First-principles data

silicon substituting for aluminum at the 180-degree domain wall on (21-30) in wurtzite AlN, kinked IDB*, kink spacing 2½ cells, migrating by kink motion, charge state +1, one defect per 123 Å² of wall
functional: PBEsol on r²SCAN+rVV10 geometries
remark: not checked against measurements; uncorrected for its images' field, which can attract the wall
energy barrier for the domain wall to step through the defect in the easier direction: 1.562 eV
activation energy for the domain wall to step through the defect (harder direction): 1.563 eV
largest overall uphill energy for the domain wall to get past the defect, easier of the two directions: 1.566 eV
overall energy barrier for the domain wall to pass the defect, harder direction: 1.630 eV

a vacancy of Ga at the 180° domain wall on (10-10) in wurtzite GaN, the zigzag inversion boundary IDB*, charge -3, one defect per 99 Å² of wall, wall moving held flat
functional: r²SCAN on r²SCAN+rVV10 geometries
remark: not checked against measurements; uncorrected for its images' field, which can attract the wall
energy barrier for the domain wall to step through the defect in the easier direction: 2.056 eV
activation energy for the domain wall to step through the defect (harder direction): 3.009 eV
largest overall uphill energy for the domain wall to get past the defect, easier of the two directions: 4.090 eV
overall energy barrier for the domain wall to pass the defect, harder direction: 4.161 eV